ordered LiTa1.5Nb1.5O8 in C2, No. 5; r2SCAN+D3(BJ) (remark: doubtful: it includes the strain energy of another functional's geometry); energy of mixing from LiTa3O8 and LiNb3O8 in the C2/c structure: 0.419 meV/atom